1. amorphous In-Ga-O with In:Ga = 2:1, O atom (bonded to 2 In and 1 Ga at 1.83 to 2.12 Å), defect-free, melt-quenched sample 6: HSE06 on r2SCAN geometries (remark: such values missed their lab check; a learned potential made the glass) ¹⁷O NMR quadrupolar coupling parameter C_Q 5.57 MHz
2. amorphous mixed oxide of indium, gallium and zinc in the atomic proportions 1:4:1, O atom (bonded to 1 In and 2 Ga at 1.88 to 2.17 Å), defect-free, melt-quenched sample 7: r2SCAN (remark: such values missed their lab check; a learned potential made the glass) ¹⁷O NMR quadrupolar coupling parameter C_Q 5.38 MHz, electric-field-gradient (EFG) asymmetry η 0.49
3. amorphous Ga2O3, O atom (bonded to 3 Ga; 2.21 Å from the defect) at interstitial H (charge -1; as a hydroxyl; nearest metals Ga at 2.4 Å, Ga at 2.6 Å, Ga at 2.8 Å, Ga at 2.8 Å and Ga at 2.9 Å): r2SCAN (remark: such values missed their lab check; a learned potential made the glass; metals trap two of the electrons) ¹⁷O NMR quadrupolar coupling parameter C_Q 4.72 MHz, electric-field-gradient (EFG) asymmetry η 0.07
4. amorphous mixed oxide of indium, gallium and zinc in the atomic proportions 5:1:6, O atom (bonded to 1 In and 3 Zn; 2.93 Å from the defect) at interstitial H (charge -1; as a hydroxyl; nearest metals Zn at 2.6 Å, In at 2.7 Å, Ga at 2.8 Å, In at 2.9 Å and In at 2.9 Å): LAK on r2SCAN geometries (remark: such values missed their lab check; a learned potential made the glass; it may ionize in a larger cell; metals trap two of the electrons, and in HSE06 such forms are almost never as stable as charge +1) ¹⁷O NMR quadrupolar coupling parameter C_Q 1.27 MHz
5. amorphous In-Ga-O with In:Ga = 1:5, O atom (bonded to 3 Ga; 2.46 Å from the defect) at interstitial H (charge -1; as a hydroxyl; nearest metals Ga at 2.4 Å, Ga at 2.5 Å, Ga at 2.5 Å, Ga at 2.7 Å and Ga at 2.8 Å): HSE06 on r2SCAN geometries (remark: such values missed their lab check; a learned potential made the glass; metals trap two of the electrons, and in HSE06 such forms are almost never as stable as charge +1) ¹⁷O NMR quadrupolar coupling parameter C_Q 4.19 MHz
6. amorphous mixed oxide of indium, gallium and zinc in the atomic proportions 2:3:1, O atom (bonded to 1 In and 2 Ga; to 1 In and 3 Ga without the defect; 3.11 Å from the defect) at an O vacancy (charge 0; the missing O was bonded to 1 In, 1 Ga and 1 Zn; nearest metals In at 1.8 Å, Ga at 2.0 Å, Zn at 2.2 Å, In at 3.3 Å and In at 3.5 Å): LAK on r2SCAN geometries (remark: such values missed their lab check; a learned potential made the glass; includes a lasting rearrangement of the glass) ¹⁷O NMR quadrupolar coupling parameter C_Q 5.20 MHz
7. amorphous InGaZnO4 quenched at 3 K/ps, O atom (bonded to 1 In and 2 Ga at 1.84 to 2.05 Å), defect-free, melt-quenched sample 6: r2SCAN (remark: such values missed their lab check; a learned potential made the glass) ¹⁷O NMR quadrupolar coupling parameter C_Q 5.48 MHz, electric-field-gradient (EFG) asymmetry η 0.28
8. amorphous mixed oxide of indium, gallium and zinc in the atomic proportions 2:1:3, O atom (bonded to 4 In at 2.12 to 2.26 Å), defect-free, melt-quenched sample 7: HSE06 on r2SCAN geometries (remark: such values missed their lab check; a learned potential made the glass) ¹⁷O NMR quadrupolar coupling parameter C_Q 2.10 MHz
9. amorphous Ga-Zn-O with Ga:Zn = 5:1, O atom (bonded to 3 Ga and 1 Zn; 3.74 Å from the defect) at interstitial H (charge -1; as H on metal; nearest metals Zn at 1.7 Å, Ga at 1.7 Å, Zn at 2.5 Å, Ga at 2.9 Å and Ga at 3.1 Å): LAK on r2SCAN geometries (remark: such values missed their lab check; a learned potential made the glass; usually not the lowest form at this charge) ¹⁷O NMR quadrupolar coupling parameter C_Q 3.40 MHz
10. amorphous mixed oxide of indium, gallium and zinc in the atomic proportions 1:3:6, O atom (bonded to 2 Ga and 1 Zn; 3.42 Å from the defect) at interstitial H (charge +1; as a hydroxyl; nearest metals Zn at 2.3 Å, Zn at 2.4 Å, Zn at 2.8 Å, Zn at 2.9 Å and In at 2.9 Å): HSE06 on r2SCAN geometries (remark: such values missed their lab check; a learned potential made the glass) ¹⁷O NMR quadrupolar coupling parameter C_Q 5.91 MHz
11. amorphous mixed oxide of indium, gallium and zinc in the atomic proportions 3:1:1, O atom (bonded to 3 In and 1 Ga; 3.69 Å from the defect) at interstitial H (charge +1; as a hydroxyl; nearest metals Zn at 2.2 Å, In at 2.4 Å, In at 2.6 Å, Ga at 2.6 Å and In at 2.9 Å): r2SCAN (remark: such values missed their lab check; a learned potential made the glass) ¹⁷O NMR quadrupolar coupling parameter C_Q 3.19 MHz, electric-field-gradient (EFG) asymmetry η 0.73
12. amorphous In-Zn-O with In:Zn = 1:2, O atom (bonded to 1 In and 3 Zn; 2.74 Å from the defect) at an O vacancy with one H 4.2 Å away (charge -1; as H on metal; the missing O was bonded to 2 In and 2 Zn; the metals nearest to the vacant site are In at 1.6 Å, Zn at 2.0 Å, Zn at 2.5 Å, In at 3.1 Å and Zn at 3.3 Å): LAK on r2SCAN geometries (remark: such values missed their lab check; a learned potential made the glass; it may ionize in a larger cell; metals trap two of the electrons, and in HSE06 such forms are almost never as stable as charge +1) ¹⁷O NMR quadrupolar coupling parameter C_Q -1.56 MHz
13. amorphous In-Ga-Zn oxide (In:Ga:Zn = 4:2:3), O atom (bonded to 3 In and 1 Zn; 3.06 Å from the defect) at an O vacancy holding two H (charge 0; as two H on metals; the missing O was bonded to 1 In, 1 Ga and 2 Zn; nearest metals Ga at 1.6 Å, Zn at 1.9 Å, In at 2.5 Å, Zn at 2.7 Å and Zn at 3.4 Å): LAK on r2SCAN geometries (remark: such values missed their lab check; a learned potential made the glass; the sign means little, as η is near 1) ¹⁷O NMR quadrupolar coupling parameter C_Q 2.24 MHz
14. amorphous In-Ga-O with In:Ga = 3:1, O atom (bonded to 3 In; 3.99 Å from the defect) at an O vacancy (charge +2; the missing O was bonded to 3 In and 1 Ga; nearest metals In at 2.2 Å, Ga at 2.2 Å, In at 2.3 Å, In at 2.5 Å and In at 3.3 Å): r2SCAN (remark: such values missed their lab check; a learned potential made the glass; the structure isn't a minimum in HSE06) ¹⁷O NMR quadrupolar coupling parameter C_Q 5.03 MHz, electric-field-gradient (EFG) asymmetry η 0.62
15. amorphous In-Zn-O with In:Zn = 1:5, O atom (bonded to 4 Zn; 3.78 Å from the defect) at interstitial H (charge +1; as a hydroxyl; nearest metals Zn at 2.2 Å, Zn at 2.4 Å, Zn at 2.5 Å, Zn at 2.6 Å and Zn at 3.0 Å): HSE06 on r2SCAN geometries (remark: such values missed their lab check; a learned potential made the glass; includes a lasting rearrangement of the glass) ¹⁷O NMR quadrupolar coupling parameter C_Q 0.92 MHz
16. amorphous In-Zn-O with In:Zn = 2:1, O atom (bonded to 3 In and 1 Zn; 2.94 Å from the defect) at an O vacancy (charge 0; the missing O was bonded to 3 In and 1 Zn; nearest metals In at 2.0 Å, In at 2.1 Å, In at 2.5 Å, Zn at 2.8 Å and In at 3.0 Å): LAK on r2SCAN geometries (remark: such values missed their lab check; a learned potential made the glass; it may ionize in a larger cell) ¹⁷O NMR quadrupolar coupling parameter C_Q 2.22 MHz